DFT results

Crystal, Symmetry, System, Functional, Remark, Result
thortveitite-type dicobalt diphosphate, -, "point defect Zn(Co), 1 of 6 replaced", r²SCAN, -, total spin moment per cell 15 μB; largest atomic spin magnetic moment 2.679 μB
N4 Nb7 Ta1, "P3m1, No. 156", "point defect C(N) (site 2 of 4), 1 of 16 replaced", HSE06, -, mean density of states in a window of roughly ±0.4 eV centred on EF 0.323 states/eV per atom
Al3 La12 Mg1, "P4/mmm, No. 123", "point defect Vac(Al)^{0} (site 1 of 2), 32 atoms per supercell, pure elements as reference", PBEsol, -, formation energy 2.5 eV
Cs2 F6 Na1 V1, "R-3m, No. 166", -, TASK, -, largest atomic spin magnetic moment 2.001 μB
C3 Sc2 W2(001) surface, "C2/m, No. 12", 15.5-Å-thick slab, LDA, doubtful: it includes the strain energy of another functional's geometry, surface energy γ 2.5 J/m²
Au3 Yb7, "P6_3mc, No. 186", "point defect Vac(Yb)^{0} (site 3 of 3), 40-atom simulation cell", PBEsol, "doubtful: the average over energy may be far from the value at the Fermi level itself, and can even change the other way", mean density of states in a window of roughly ±0.4 eV centred on EF 6.685 states/eV per atom
scheelite-type YVO4, I41/a, "Ni substituting for V, 25% Ni", AM05+U, -, total spin moment per cell 5 μB; largest atomic spin magnetic moment 2.089 μB
Nb2 W5, "R-3m, No. 166", -, r2SCAN+SOC, -, calculated bandgap 0.0 eV